{"formula": "Sc3SnO", "sg": "P4/mbm, No. 127", "xc": "Eliashberg theory (on r2SCAN's linear response, with PBEsol's spin-orbit correction)", "Sommerfeld coefficient γ in r2SCAN, with any correction for spin-orbit coupling [mJ/(mol K²)]": 9.23, "superconducting temperature by anisotropic Eliashberg theory in r2SCAN, with any correction for spin-orbit coupling [K]": 0.1, "electron-phonon coupling λ": 0.34, "superconducting temperature by isotropic Eliashberg theory in r2SCAN, with any correction for spin-orbit coupling [K]": 0.0, "product of λ and the phonons' mean square energy in r2SCAN, with any correction for spin-orbit coupling [meV²]": 224, "logarithmic mean energy of the phonons that couple in r2SCAN, with any correction for spin-orbit coupling [meV]": 20.4}
{"formula": "Cu2MoO4", "sg": "Fddd, No. 70", "xc": "r2SCAN+U", "density [g/cm³]": 4.19, "energy above competing phases [meV/atom]": 76}
{"formula": "BaPtAs2", "sg": "Cmcm", "xc": "PBEsol", "phonon-limited resistivity at 300 K along the best direction [μΩ cm]": 22.54, "ratio of the highest to the lowest resistivity by direction": 4.11, "phonon-limited resistivity at 77 K by Ziman's formula [μΩ cm]": 6.33, "rise of the phonon-limited resistivity with temperature at 300 K [% per K]": 0.349, "Drude lifetime of the electrons at 300 K [fs]": 9.2, "plasma energy in PBEsol [eV]": 4.02}
{"formula": "Mn2In2O7", "sg": "Fd-3m", "xc": "r2SCAN+rVV10 with independent particles and HSE06's gap, at 589 nm", "birefringence at 589 nm, if that lies below the direct gap": 0.000, "refractive index at 589 nm, if that lies below the direct gap": 2.59}